Relaxed structures from a DFT study of interstitial O near the interface of SiO2 on 4H-SiC(11-20)

They can include metastable forms and reference structures, such as a clean host or a free molecule. Learned potentials proposed many of the starting structures, and made any amorphous part.

A periodic cell (C80H4O58Si106, charge -1, net moment 1 μB), relaxed in r2SCAN:
248
Lattice="10.6618 0 0 0 10.0772 0 0.455 0.5969 26.1351" pbc="T T T"
C 8.102 2.118 0.521
Si 2.807 0.158 0.617
C 2.83 2.082 0.572
C 6.418 9.525 0.627
Si 8.119 0.216 0.721
Si 4.571 5.195 0.723
C 4.552 7.083 0.659
C 10.051 7.224 0.742
Si 6.344 7.628 0.667
Si 1.022 2.635 0.758
Si 6.329 2.729 0.77
C 0.933 4.532 0.77
C 6.336 4.601 0.814
Si 9.92 5.355 0.784
C 1.088 9.517 0.752
Si 1.177 7.672 0.886
Si 9.022 2.731 2.137
Si 0.128 0.173 2.224
Si 5.449 0.152 2.171
Si 3.698 2.67 2.183
C 3.685 4.554 2.237
C 7.271 7.11 2.221
Si 9.048 7.773 2.238
C 3.675 9.619 2.192
C 9.016 9.66 2.23
C 5.462 2.04 2.255
C 0.122 2.057 2.251
C 9.028 4.622 2.264
Si 1.911 5.163 2.285
Si 7.249 5.226 2.309
Si 3.72 7.715 2.252
C 1.984 7.034 2.366
Si 2.802 0.168 3.75
C 2.795 2.06 3.733
C 8.135 2.088 3.716
C 6.358 9.616 3.727
Si 8.13 0.195 3.764
Si 1.013 2.68 3.79
Si 6.352 2.683 3.785
C 1.018 4.562 3.811
C 6.35 4.573 3.81
Si 4.578 5.199 3.784
Si 9.911 5.213 3.808
C 4.613 7.1 3.772
C 9.916 7.115 3.782
Si 1.038 7.719 3.823
Si 6.381 7.732 3.77
C 1.029 9.609 3.759
Si 0.136 0.167 5.311
Si 5.466 0.165 5.292
C 0.13 2.057 5.315
C 5.465 2.059 5.312
Si 3.686 2.682 5.294
Si 9.018 2.692 5.294
C 3.689 4.572 5.314
C 9.02 4.579 5.327
Si 1.914 5.202 5.339
Si 7.243 5.207 5.34
C 1.923 7.098 5.34
C 7.255 7.103 5.308
Si 3.701 7.722 5.313
Si 9.026 7.732 5.323
C 3.69 9.612 5.289
C 9.015 9.624 5.3
Si 2.801 0.164 6.842
Si 8.13 0.169 6.85
C 2.797 2.059 6.828
C 8.127 2.063 6.832
C 4.587 7.098 6.841
C 1.022 9.613 6.845
C 6.354 9.613 6.832
Si 1.018 2.684 6.86
Si 6.35 2.684 6.859
C 1.024 4.572 6.864
C 6.354 4.573 6.864
Si 4.58 5.203 6.86
Si 9.912 5.207 6.867
C 9.915 7.104 6.852
Si 1.032 7.724 6.871
Si 6.361 7.724 6.851
C 5.46 2.058 8.39
C 10.79 2.061 8.389
Si 3.682 2.682 8.379
Si 9.015 2.685 8.388
C 3.691 4.57 8.389
C 9.021 4.573 8.39
Si 1.915 5.207 8.407
Si 7.247 5.205 8.404
C 1.92 7.1 8.387
C 7.251 7.1 8.38
Si 3.695 7.718 8.387
Si 9.028 7.724 8.4
C 3.688 9.608 8.376
C 9.016 9.614 8.384
Si 5.463 10.24 8.387
Si 10.795 10.244 8.396
C 2.79 2.053 9.899
C 8.119 2.056 9.919
Si 1.014 2.687 9.94
Si 6.346 2.682 9.943
C 1.031 4.573 9.935
C 6.359 4.57 9.935
Si 4.582 5.203 9.937
Si 9.92 5.205 9.931
C 4.591 7.093 9.906
C 9.926 7.099 9.922
Si 1.04 7.722 9.944
Si 6.366 7.719 9.926
C 1.016 9.615 9.926
C 6.35 9.611 9.922
Si 2.793 10.234 9.927
Si 8.128 10.236 9.937
Si 3.67 2.679 11.438
C 7.293 7.096 11.438
C 5.447 2.061 11.48
C 10.766 2.063 11.469
Si 9.005 2.684 11.46
C 3.692 4.562 11.465
C 9.032 4.568 11.455
Si 1.921 5.232 11.486
Si 7.259 5.201 11.473
C 1.906 7.117 11.455
Si 3.684 7.695 11.453
Si 9.065 7.717 11.483
C 3.685 9.591 11.458
C 9.013 9.609 11.471
Si 5.446 10.242 11.469
Si 10.791 10.25 11.483
C 2.741 2.016 12.903
C 4.694 7.034 12.905
C 8.087 2.041 12.992
Si 1.008 2.696 13.005
Si 6.338 2.679 13.041
C 1.056 4.553 13.013
C 6.382 4.563 13.026
Si 4.598 5.154 13.016
Si 9.948 5.219 12.982
C 9.94 7.091 13.023
Si 6.411 7.734 12.959
C 6.315 9.623 13.001
C 0.996 9.668 13.022
Si 2.755 10.215 12.984
Si 8.105 10.22 13.022
Si 1.048 7.77 13.171
C 2.327 6.905 14.166
Si 3.585 2.535 14.429
Si 8.973 2.747 14.434
Si 3.902 7.659 14.439
C 10.708 2.104 14.517
C 9.025 4.611 14.491
Si 2.006 5.195 14.532
Si 7.291 5.316 14.505
C 7.28 7.176 14.508
C 3.696 9.496 14.49
C 9.005 9.579 14.53
C 5.379 2.003 14.567
C 3.742 4.406 14.587
Si 9.081 7.711 14.602
Si 5.443 10.198 14.592
Si 10.708 10.289 14.606
O 0.645 8.145 14.995
H 8.463 9.962 15.401
H 2.895 2.003 15.62
O 0.954 5.237 15.787
O 4.785 7.257 15.784
O 3.005 9.431 15.805
O 0.368 2.656 15.865
O 5.501 2.653 15.885
O 6.425 4.993 15.861
Si 9.992 5.325 15.941
O 6.197 9.463 15.859
O 8.501 2.318 15.974
Si 4.993 4.239 15.976
O 9.46 6.856 16.008
Si 6.322 7.814 15.981
Si 1.502 8.858 16.159
O 0.591 10.201 16.2
Si 9.752 2.814 16.911
O 9.645 4.414 17.256
O 4.342 4.58 17.41
O 1.54 7.874 17.428
O 6.94 7.501 17.461
O 9.794 2.042 18.31
Si 7.178 8.152 18.927
Si 4.534 4.297 18.971
Si 1.71 7.899 19.02
O 8.628 8.899 18.991
O 5.869 9.094 19.168
O 4.074 2.801 19.302
O 3.312 8.043 19.26
O 6.086 4.432 19.378
O 0.662 9.038 19.52
O 3.687 10.436 19.661
Si 9.329 2.156 19.848
O 3.663 5.304 19.86
O 1.36 6.544 19.851
Si 4.42 9.04 19.874
O 7.776 2.542 19.999
Si 9.813 9.271 20.054
O 1.73 2.069 20.232
O 7.205 7.13 20.177
Si 3.313 1.774 20.253
O 9.611 0.722 20.504
Si 6.886 3.737 20.599
O 10.161 3.245 20.702
Si 2.425 5.745 20.785
Si 0.976 3.026 21.294
O 7.755 4.882 21.321
O 1.694 4.464 21.428
O 9.679 8.438 21.421
O 4.627 8.662 21.434
Si 7.177 6.358 21.594
O 5.864 3.213 21.716
O 3.715 1.829 21.816
O 3.019 6.639 22.006
O 5.652 6.343 22.158
Si 4.418 7.371 22.384
Si 5.019 2.234 22.659
O 1 2.321 22.765
O 8.098 6.99 22.766
Si 8.96 8.352 22.851
O 5.882 0.931 23.006
O 7.955 9.566 23.171
Si 7.174 0.671 23.941
O 8.073 2.026 23.932
O 4.419 7.881 23.914
O 4.57 2.959 24.019
O 10.12 8.275 23.982
O 10.039 3.776 24.051
Si 0.859 3.137 24.153
O 2.231 4.019 24.33
O 7.592 4.562 24.437
Si 8.643 3.303 24.75
Si 3.647 3.678 25.116
Si 3.966 8.347 25.381
Si 10.301 8.98 25.417
O 6.466 10.49 25.402
O 4.311 5.11 25.534
Si 7.767 5.797 25.505
O 7.449 7.422 25.468
O 0.97 9.953 25.524
O 3.872 9.987 25.475
O 9.15 10.118 25.534
O 0.767 2.45 25.622
H 6.015 2.893 25.74
O 9.377 5.656 25.679
O 2.475 7.742 25.701
H 1.913 5.53 26.037

A periodic cell (C80H4O58Si106), relaxed in r2SCAN:
248
Lattice="10.6618 0 0 0 10.0772 0 0.455 0.5969 26.1351" pbc="T T T"
C 8.1 2.117 0.519
Si 2.802 0.157 0.615
C 2.822 2.08 0.578
C 6.414 9.523 0.615
Si 8.115 0.214 0.712
Si 4.567 5.192 0.718
C 4.547 7.08 0.658
C 10.046 7.223 0.742
Si 6.338 7.627 0.66
Si 1.016 2.634 0.759
Si 6.326 2.727 0.764
C 0.928 4.532 0.773
C 6.332 4.599 0.812
Si 9.916 5.354 0.781
C 1.083 9.516 0.753
Si 1.171 7.671 0.887
Si 9.017 2.731 2.132
Si 0.122 0.173 2.221
Si 5.444 0.152 2.16
Si 3.693 2.67 2.18
C 3.68 4.553 2.237
C 7.265 7.11 2.219
Si 3.714 7.714 2.249
Si 9.041 7.773 2.232
C 3.67 9.618 2.192
C 9.01 9.66 2.227
C 5.458 2.04 2.253
C 0.116 2.057 2.254
C 9.023 4.622 2.264
Si 1.907 5.163 2.284
Si 7.244 5.225 2.304
C 1.978 7.034 2.371
Si 2.796 0.168 3.746
C 2.79 2.06 3.735
C 8.13 2.089 3.716
C 6.352 9.617 3.723
Si 8.123 0.196 3.756
Si 1.008 2.68 3.788
Si 6.347 2.683 3.779
C 1.012 4.562 3.815
C 6.344 4.573 3.81
Si 4.573 5.2 3.78
Si 9.905 5.213 3.803
C 4.606 7.1 3.775
C 9.909 7.115 3.782
Si 1.031 7.72 3.823
Si 6.374 7.733 3.763
C 1.023 9.609 3.762
Si 0.129 0.168 5.307
Si 5.459 0.166 5.284
C 0.124 2.058 5.32
C 5.459 2.059 5.311
Si 3.68 2.682 5.289
Si 9.013 2.693 5.288
C 3.683 4.573 5.316
C 9.014 4.58 5.328
Si 1.908 5.202 5.338
Si 7.237 5.208 5.333
C 1.915 7.098 5.349
C 7.246 7.104 5.31
Si 3.693 7.723 5.311
Si 9.018 7.734 5.315
C 3.683 9.612 5.291
C 9.008 9.625 5.297
Si 2.794 0.165 6.838
Si 8.123 0.172 6.838
C 2.792 2.06 6.831
C 8.122 2.066 6.832
C 4.576 7.099 6.848
Si 6.351 7.726 6.845
C 1.016 9.614 6.85
C 6.346 9.614 6.831
Si 1.014 2.685 6.858
Si 6.345 2.685 6.852
C 1.018 4.574 6.872
C 6.348 4.574 6.864
Si 4.573 5.204 6.856
Si 9.905 5.209 6.86
C 9.906 7.105 6.853
Si 1.021 7.726 6.871
C 5.456 2.06 8.39
C 10.785 2.064 8.399
Si 3.678 2.682 8.373
Si 9.009 2.688 8.38
C 3.685 4.571 8.393
C 9.016 4.576 8.391
Si 1.91 5.206 8.407
Si 7.239 5.206 8.396
C 1.908 7.102 8.406
C 7.238 7.101 8.384
Si 3.685 7.721 8.387
Si 9.014 7.728 8.386
C 3.679 9.609 8.38
C 9.008 9.617 8.379
Si 5.455 10.243 8.378
Si 10.787 10.246 8.39
C 2.787 2.053 9.902
C 8.117 2.063 9.918
Si 1.015 2.691 9.94
Si 6.34 2.683 9.936
C 6.355 4.571 9.935
Si 4.578 5.2 9.933
Si 9.91 5.208 9.923
C 4.571 7.092 9.919
C 9.905 7.102 9.921
Si 1.017 7.726 9.941
Si 6.345 7.724 9.92
C 1.008 9.618 9.935
C 6.338 9.614 9.919
Si 2.789 10.234 9.925
Si 8.116 10.245 9.916
C 1.026 4.578 9.95
Si 3.669 2.672 11.434
C 7.244 7.1 11.45
C 9.004 9.619 11.449
C 5.446 2.06 11.483
C 10.771 2.084 11.49
Si 9.003 2.692 11.452
C 3.691 4.557 11.469
C 9.032 4.578 11.458
Si 1.929 5.211 11.489
Si 7.248 5.206 11.466
C 1.901 7.104 11.486
Si 3.684 7.699 11.464
Si 9.015 7.73 11.452
C 3.676 9.586 11.468
Si 5.442 10.242 11.465
Si 10.775 10.269 11.469
C 2.741 2.007 12.903
C 8.097 2.043 12.98
Si 1.021 2.698 13.034
Si 6.351 2.686 13.031
C 6.374 4.571 13.017
Si 4.583 5.131 13.03
Si 9.94 5.232 12.979
C 4.593 7.03 12.968
C 9.908 7.109 12.984
Si 6.352 7.727 12.978
Si 0.989 7.797 12.997
C 6.319 9.614 12.988
C 0.976 9.666 13.019
Si 2.777 10.216 13.005
Si 8.093 10.218 12.986
C 1.086 4.598 13.059
Si 3.645 2.443 14.424
Si 8.96 2.749 14.432
C 9.011 4.621 14.478
Si 7.265 5.307 14.501
C 7.252 7.163 14.519
Si 3.814 7.729 14.478
Si 9.014 7.698 14.53
C 3.787 9.604 14.528
C 9.002 9.555 14.479
Si 10.676 10.288 14.52
C 5.455 1.998 14.569
C 10.701 2.087 14.556
C 3.78 4.287 14.584
C 1.891 7.662 14.573
Si 5.524 10.218 14.595
Si 2.044 4.951 14.651
O 2.65 6.449 14.928
H 8.492 9.927 15.375
H 2.94 1.949 15.619
O 0.919 5.029 15.805
O 4.776 7.364 15.797
O 5.551 2.617 15.898
O 6.408 4.988 15.854
Si 9.981 5.314 15.915
O 9.687 6.925 15.862
O 6.292 9.495 15.855
O 3.15 9.666 15.874
O 8.455 2.33 15.954
O 0.336 2.486 15.961
Si 5.01 4.182 16
Si 6.321 7.849 16.004
O 0.574 9.809 15.979
Si 1.776 8.743 16.05
Si 9.681 2.806 16.934
O 9.572 4.425 17.222
O 4.347 4.537 17.416
O 1.671 7.813 17.358
O 6.976 7.495 17.453
O 9.696 2.054 18.331
Si 7.19 8.14 18.936
Si 4.557 4.254 18.985
Si 1.756 7.851 18.967
O 8.64 8.882 18.992
O 5.881 9.082 19.155
O 4.065 2.77 19.305
O 3.346 8.011 19.251
O 6.12 4.353 19.36
O 0.671 8.969 19.431
O 3.68 10.407 19.647
O 1.399 6.492 19.787
Si 9.316 2.124 19.9
O 3.717 5.285 19.871
Si 4.434 9.025 19.872
Si 9.851 9.23 20.035
O 7.763 2.466 20.121
O 1.725 2.04 20.233
O 7.207 7.102 20.169
Si 3.307 1.739 20.258
O 9.682 0.684 20.491
Si 6.877 3.704 20.638
O 10.165 3.229 20.71
Si 2.453 5.722 20.766
Si 0.986 3.01 21.295
O 7.748 4.864 21.33
O 1.716 4.444 21.405
O 9.724 8.407 21.409
O 4.643 8.655 21.43
Si 7.179 6.346 21.599
O 5.812 3.239 21.739
O 3.712 1.783 21.818
O 3.022 6.637 21.983
O 5.656 6.34 22.165
Si 4.419 7.366 22.381
Si 5.005 2.213 22.667
O 1.007 2.318 22.77
O 8.11 6.99 22.753
Si 8.983 8.345 22.834
O 5.902 0.926 22.987
O 7.984 9.57 23.142
Si 7.191 0.663 23.925
O 8.082 2.024 23.927
O 4.405 7.876 23.91
O 4.548 2.915 24.036
O 10.04 3.778 24.048
O 10.131 8.27 23.978
Si 0.858 3.137 24.154
O 2.227 4.021 24.334
O 7.588 4.559 24.433
Si 8.644 3.304 24.744
Si 3.64 3.67 25.119
Si 3.959 8.345 25.378
Si 10.301 8.978 25.411
O 6.472 10.476 25.383
O 4.313 5.1 25.532
Si 7.763 5.795 25.501
O 7.444 7.419 25.464
O 0.967 9.952 25.527
O 3.869 9.985 25.477
O 9.148 10.114 25.527
O 0.761 2.45 25.624
H 6.012 2.884 25.737
O 9.373 5.654 25.679
O 2.47 7.74 25.705
H 1.91 5.528 26.039

A periodic cell (C80H4O58Si106, charge +2), relaxed in r2SCAN:
248
Lattice="10.6618 0 0 0 10.0772 0 0.455 0.5969 26.1351" pbc="T T T"
C 8.099 2.12 0.517
Si 2.803 0.166 0.613
C 2.824 2.087 0.576
C 6.415 9.526 0.62
Si 8.114 0.22 0.71
Si 4.568 5.198 0.711
C 4.549 7.087 0.657
C 10.05 7.229 0.744
Si 6.34 7.631 0.657
Si 1.018 2.641 0.758
Si 6.326 2.731 0.76
C 0.93 4.537 0.771
C 6.332 4.603 0.81
Si 9.919 5.36 0.774
C 1.087 9.522 0.755
Si 1.175 7.677 0.883
Si 9.018 2.736 2.123
Si 0.123 0.179 2.216
Si 5.444 0.156 2.157
Si 3.695 2.675 2.173
C 3.682 4.558 2.236
C 7.267 7.113 2.22
Si 3.716 7.72 2.244
Si 9.043 7.777 2.228
C 3.671 9.623 2.194
C 9.011 9.664 2.227
C 5.458 2.044 2.254
C 0.117 2.062 2.255
C 9.024 4.626 2.261
Si 1.909 5.169 2.277
Si 7.246 5.229 2.297
C 1.981 7.038 2.37
Si 2.796 0.172 3.738
Si 8.122 0.2 3.747
C 2.79 2.064 3.736
C 8.13 2.093 3.715
C 6.352 9.62 3.726
Si 1.009 2.685 3.78
Si 6.348 2.687 3.77
C 1.013 4.566 3.814
C 6.345 4.576 3.809
Si 4.574 5.204 3.771
Si 9.907 5.218 3.793
C 4.607 7.103 3.777
C 9.911 7.119 3.783
Si 1.031 7.724 3.814
Si 6.374 7.736 3.756
C 1.023 9.613 3.762
Si 0.127 0.171 5.293
Si 5.457 0.169 5.274
C 0.124 2.062 5.319
C 5.459 2.061 5.313
Si 3.681 2.685 5.279
Si 9.013 2.697 5.275
C 3.684 4.575 5.316
C 9.015 4.583 5.327
Si 1.91 5.206 5.325
Si 7.239 5.21 5.322
C 1.917 7.101 5.349
C 7.247 7.107 5.311
Si 3.694 7.726 5.302
Si 9.018 7.737 5.303
C 3.683 9.614 5.295
C 9.007 9.628 5.296
Si 2.789 0.167 6.825
Si 8.118 0.175 6.822
C 2.791 2.061 6.835
C 8.121 2.068 6.832
Si 1.014 2.689 6.843
Si 6.345 2.687 6.839
Si 4.576 5.204 6.843
Si 9.907 5.211 6.846
Si 6.351 7.727 6.833
C 1.012 9.616 6.846
C 6.343 9.615 6.835
C 1.02 4.577 6.871
C 6.349 4.575 6.865
C 4.578 7.099 6.853
C 9.908 7.107 6.852
Si 1.021 7.729 6.857
C 5.452 2.058 8.393
C 10.784 2.068 8.398
Si 3.677 2.68 8.364
Si 9.008 2.691 8.363
C 3.687 4.569 8.394
C 9.019 4.578 8.391
Si 1.915 5.209 8.39
Si 7.243 5.205 8.381
C 1.914 7.104 8.406
C 7.24 7.101 8.386
Si 3.687 7.72 8.376
Si 9.015 7.731 8.368
C 3.673 9.607 8.387
C 9.001 9.619 8.375
Si 5.445 10.241 8.364
Si 10.78 10.252 8.366
C 2.783 2.047 9.913
C 8.112 2.064 9.918
Si 1.013 2.701 9.92
Si 6.34 2.68 9.917
C 1.035 4.587 9.949
C 6.357 4.565 9.937
Si 4.582 5.189 9.917
Si 9.918 5.209 9.905
C 4.574 7.083 9.931
C 9.918 7.103 9.915
Si 1.024 7.732 9.919
Si 6.347 7.717 9.904
C 0.996 9.623 9.927
C 6.32 9.607 9.927
Si 2.775 10.232 9.91
Si 8.094 10.248 9.887
Si 3.662 2.649 11.435
Si 9 2.703 11.435
Si 7.264 5.188 11.448
C 7.271 7.086 11.44
Si 9.028 7.729 11.42
C 8.975 9.618 11.424
Si 5.417 10.238 11.448
Si 10.729 10.304 11.411
C 5.439 2.046 11.488
C 10.765 2.108 11.479
C 3.694 4.54 11.472
C 9.043 4.582 11.458
Si 1.934 5.211 11.477
C 1.915 7.112 11.503
Si 3.697 7.69 11.46
C 3.658 9.572 11.492
C 2.743 1.968 12.944
C 4.684 6.979 12.947
Si 0.94 7.868 12.92
C 8.095 2.038 12.992
Si 1.014 2.699 13.028
Si 6.351 2.661 13.004
C 6.398 4.533 13.027
Si 4.622 5.08 12.995
Si 9.958 5.23 12.965
C 9.919 7.113 12.979
Si 6.42 7.686 12.957
C 6.311 9.584 12.989
C 0.875 9.715 12.956
Si 2.672 10.171 12.972
Si 8.12 10.226 12.958
C 1.107 4.606 13.06
Si 8.972 2.762 14.439
Si 3.592 2.461 14.464
C 9.054 4.631 14.481
Si 7.306 5.268 14.503
C 7.29 7.135 14.52
Si 9.04 7.698 14.515
C 1.899 7.928 14.535
C 3.124 9.035 14.54
C 8.977 9.556 14.472
Si 10.639 10.32 14.51
C 5.409 1.95 14.614
C 10.706 2.106 14.551
C 3.791 4.332 14.597
Si 2.067 5.04 14.619
Si 4.104 7.474 14.552
Si 5.786 10.251 14.59
O 2.647 6.652 14.786
H 8.498 9.926 15.386
H 2.92 1.97 15.678
O 0.99 5.153 15.801
O 9.741 6.957 15.837
O 0.355 2.548 15.931
O 5.518 2.58 15.901
O 6.458 4.922 15.855
Si 10.03 5.34 15.919
O 4.913 7.198 15.912
O 6.204 9.411 15.879
O 3.058 9.505 15.933
O 8.475 2.349 15.964
Si 5.029 4.177 16.03
O 0.481 9.858 16.006
Si 6.45 7.755 16.062
Si 1.604 8.744 16.211
Si 9.711 2.828 16.949
O 9.629 4.453 17.217
O 4.359 4.543 17.421
O 1.469 7.727 17.419
O 7.142 7.461 17.469
O 9.739 2.065 18.33
Si 4.537 4.3 19.019
Si 1.683 7.847 19.043
Si 7.231 8.115 18.987
O 8.629 8.934 19.029
O 5.855 8.964 19.079
O 3.269 8.099 19.169
O 3.945 2.862 19.341
O 6.105 4.353 19.36
O 0.642 9.009 19.462
O 3.823 10.471 19.602
O 3.734 5.415 19.831
Si 4.423 9.016 19.836
Si 9.336 2.157 19.907
O 1.375 6.507 19.888
O 7.78 2.5 20.067
Si 9.83 9.272 20.092
O 7.26 7.082 20.203
Si 3.305 1.731 20.276
O 1.705 1.925 20.26
O 9.67 0.725 20.528
Si 6.872 3.698 20.638
O 10.206 3.259 20.693
Si 2.474 5.713 20.803
Si 1.011 2.962 21.299
O 1.82 4.36 21.356
O 7.742 4.841 21.351
O 9.709 8.419 21.435
O 4.611 8.617 21.381
Si 7.2 6.326 21.641
O 5.797 3.199 21.706
O 3.702 1.758 21.833
O 3.032 6.605 22.032
O 5.669 6.345 22.176
Si 4.426 7.361 22.393
Si 5 2.196 22.675
O 1 2.303 22.78
O 8.136 6.964 22.785
Si 8.981 8.338 22.87
O 5.896 0.91 22.992
O 7.968 9.551 23.161
Si 7.185 0.658 23.935
O 8.073 2.021 23.923
O 4.422 7.91 23.904
O 4.555 2.929 24.028
O 10.035 3.775 24.042
O 10.144 8.271 23.99
Si 0.852 3.134 24.16
O 2.223 4.017 24.329
O 7.585 4.56 24.432
Si 8.639 3.302 24.738
Si 3.639 3.676 25.113
Si 3.964 8.359 25.377
Si 10.306 8.987 25.419
O 6.468 10.483 25.394
O 4.31 5.108 25.527
Si 7.765 5.798 25.497
O 7.447 7.424 25.465
O 0.971 9.961 25.531
O 3.872 9.998 25.477
O 9.148 10.118 25.528
O 0.755 2.454 25.632
H 6.006 2.885 25.737
O 9.375 5.656 25.675
O 2.477 7.747 25.701
H 1.913 5.533 26.036

A periodic cell (C80H4O58Si106, charge +1, net moment 1 μB), relaxed in r2SCAN:
248
Lattice="10.6618 0 0 0 10.0772 0 0.455 0.5969 26.1351" pbc="T T T"
C 8.099 2.122 0.517
Si 2.8 0.163 0.614
C 2.817 2.086 0.582
C 6.413 9.527 0.612
Si 8.114 0.22 0.708
Si 4.566 5.196 0.713
C 4.545 7.085 0.655
C 10.044 7.23 0.74
Si 6.336 7.632 0.657
Si 1.014 2.642 0.761
Si 6.325 2.732 0.761
C 0.927 4.539 0.774
C 6.331 4.604 0.81
Si 9.916 5.361 0.777
C 1.081 9.523 0.754
Si 1.168 7.678 0.886
Si 9.015 2.738 2.128
Si 0.12 0.181 2.219
Si 5.442 0.159 2.155
Si 3.692 2.677 2.179
C 3.679 4.561 2.236
C 7.262 7.116 2.219
Si 3.712 7.721 2.246
Si 9.039 7.78 2.229
C 3.668 9.625 2.193
C 9.008 9.667 2.225
C 5.456 2.046 2.253
C 0.114 2.064 2.257
C 9.021 4.629 2.263
Si 1.906 5.171 2.282
Si 7.243 5.232 2.3
C 1.976 7.041 2.371
Si 2.794 0.175 3.743
C 2.788 2.068 3.739
C 8.128 2.097 3.716
C 6.35 9.624 3.723
Si 8.12 0.204 3.751
Si 1.007 2.689 3.788
Si 6.345 2.691 3.775
C 1.011 4.57 3.817
C 6.343 4.58 3.808
Si 4.572 5.207 3.775
Si 9.904 5.222 3.798
C 4.603 7.108 3.777
C 9.907 7.123 3.783
Si 1.028 7.728 3.819
Si 6.371 7.74 3.759
C 1.021 9.618 3.763
Si 0.126 0.177 5.302
Si 5.456 0.174 5.278
C 0.123 2.068 5.325
C 5.457 2.067 5.313
Si 3.679 2.691 5.287
Si 9.011 2.702 5.283
C 3.682 4.581 5.316
C 9.013 4.589 5.327
Si 1.908 5.212 5.334
Si 7.237 5.216 5.326
C 7.244 7.113 5.311
Si 3.691 7.732 5.308
Si 9.015 7.743 5.31
C 3.681 9.62 5.295
C 9.006 9.634 5.298
C 1.913 7.107 5.351
Si 2.79 0.174 6.834
Si 8.119 0.181 6.832
C 2.79 2.069 6.837
C 8.121 2.075 6.835
Si 6.344 2.693 6.845
Si 4.574 5.213 6.847
Si 6.349 7.735 6.84
C 6.342 9.623 6.832
Si 1.013 2.696 6.857
C 1.019 4.584 6.876
C 6.348 4.582 6.861
Si 9.905 5.219 6.852
C 4.574 7.108 6.854
C 9.904 7.115 6.855
Si 1.018 7.737 6.866
C 1.011 9.625 6.851
C 5.453 2.067 8.392
C 10.785 2.079 8.41
Si 3.677 2.689 8.373
Si 9.009 2.7 8.375
C 3.686 4.58 8.391
C 9.02 4.587 8.39
Si 1.914 5.218 8.403
Si 7.241 5.215 8.383
C 1.906 7.114 8.409
C 7.235 7.11 8.386
Si 3.682 7.731 8.387
Si 9.01 7.739 8.382
C 3.674 9.618 8.387
C 9.003 9.628 8.38
Si 5.449 10.25 8.37
Si 10.781 10.261 8.383
C 2.784 2.059 9.915
C 8.116 2.073 9.921
Si 1.015 2.707 9.947
Si 6.34 2.688 9.926
C 6.355 4.577 9.925
Si 4.579 5.207 9.917
Si 9.925 5.22 9.908
C 4.566 7.102 9.937
C 9.903 7.114 9.927
Si 1.011 7.745 9.929
Si 6.344 7.73 9.916
C 0.997 9.636 9.936
C 6.328 9.619 9.92
Si 2.779 10.243 9.921
Si 8.106 10.255 9.908
C 1.041 4.595 9.96
Si 3.664 2.673 11.438
Si 9.006 2.701 11.449
C 9.051 4.587 11.436
Si 7.287 5.205 11.425
C 8.989 9.632 11.448
C 5.44 2.057 11.482
C 10.779 2.116 11.519
C 3.695 4.555 11.466
Si 1.93 5.239 11.499
C 1.894 7.13 11.486
C 7.242 7.1 11.455
Si 3.673 7.707 11.475
Si 9.012 7.747 11.451
C 3.658 9.599 11.488
Si 5.428 10.241 11.455
Si 10.755 10.298 11.455
Si 4.725 5.085 12.928
C 8.1 2.033 12.985
C 2.741 2.054 12.952
Si 6.359 2.653 13.014
C 6.467 4.537 12.968
Si 9.914 5.252 12.954
C 4.592 6.98 12.982
C 9.902 7.137 13.011
Si 6.337 7.714 12.976
Si 0.989 7.838 12.978
C 6.296 9.595 12.98
C 0.941 9.688 13.001
Si 2.718 10.238 12.995
Si 8.077 10.217 12.982
Si 1.015 2.75 13.089
C 1.061 4.664 13.087
Si 8.961 2.744 14.436
Si 3.618 2.552 14.474
C 9.032 4.623 14.463
Si 7.312 5.286 14.47
C 7.208 7.142 14.516
Si 8.961 7.719 14.54
C 3.668 9.621 14.549
C 8.966 9.569 14.489
Si 10.656 10.285 14.516
C 5.41 1.966 14.568
C 10.704 2.089 14.595
C 4.147 4.365 14.59
Si 1.598 5.567 14.635
Si 3.732 7.169 14.579
C 1.875 7.385 14.553
Si 5.47 10.152 14.564
O 3.221 5.415 14.999
H 8.458 9.956 15.381
H 2.899 2.151 15.702
O 3.119 9.446 15.802
O 6.19 9.436 15.848
O 8.436 2.311 15.941
O 5.679 2.481 15.912
O 6.671 4.884 15.922
O 0.783 5.146 15.932
O 9.576 6.955 15.902
O 4.745 7.244 15.856
O 0.584 9.675 15.914
O 0.307 2.499 15.999
Si 9.829 5.336 15.989
Si 6.293 7.8 16.018
Si 1.706 8.529 15.989
Si 5.293 4.07 16.065
Si 9.628 2.792 16.959
O 9.438 4.404 17.257
O 1.643 7.694 17.344
O 4.503 4.474 17.392
O 6.965 7.458 17.449
O 9.645 2.03 18.342
Si 7.189 8.099 18.945
Si 4.592 4.252 18.993
Si 1.736 7.819 18.963
O 8.628 8.857 18.982
O 5.877 9.031 19.142
O 3.318 8.048 19.202
O 3.999 2.814 19.324
O 6.148 4.308 19.39
O 0.643 8.938 19.377
O 3.756 10.433 19.611
O 3.753 5.352 19.792
O 1.405 6.472 19.802
Si 9.313 2.099 19.928
Si 4.429 9.015 19.858
Si 9.842 9.204 20.027
O 1.713 1.945 20.247
O 7.766 2.43 20.19
O 7.222 7.057 20.167
Si 3.308 1.723 20.264
O 9.691 0.655 20.491
O 10.189 3.21 20.699
Si 6.886 3.678 20.691
Si 2.489 5.695 20.742
Si 1.007 2.966 21.287
O 1.798 4.373 21.334
O 7.757 4.843 21.37
O 9.73 8.379 21.398
O 4.615 8.633 21.412
Si 7.191 6.329 21.618
O 3.712 1.754 21.822
O 5.788 3.239 21.765
O 3.038 6.592 21.976
O 5.666 6.339 22.171
Si 4.418 7.351 22.382
Si 4.995 2.191 22.685
O 1.012 2.315 22.776
O 8.119 6.989 22.761
Si 8.995 8.344 22.832
O 5.906 0.911 22.984
O 8 9.574 23.129
Si 7.199 0.658 23.922
O 8.077 2.027 23.923
O 4.394 7.878 23.904
O 10.037 3.779 24.041
O 10.144 8.277 23.973
O 4.53 2.887 24.051
Si 0.855 3.141 24.157
O 2.223 4.028 24.332
O 7.586 4.563 24.432
Si 8.641 3.307 24.74
Si 3.633 3.671 25.122
Si 3.955 8.351 25.375
Si 10.302 8.985 25.408
O 6.474 10.473 25.378
O 4.314 5.099 25.528
Si 7.763 5.8 25.499
O 7.444 7.425 25.463
O 0.966 9.962 25.528
O 3.868 9.991 25.476
O 9.145 10.118 25.523
O 0.756 2.458 25.628
H 6.009 2.884 25.737
O 9.373 5.657 25.676
O 2.467 7.745 25.705
H 1.91 5.533 26.039
